Computed values

Compound; Functional; Lowest zone-centre optic mode frequency (negative when imaginary) [1/cm]
AuCd-type MoPt; DFT-HSE06; 99.79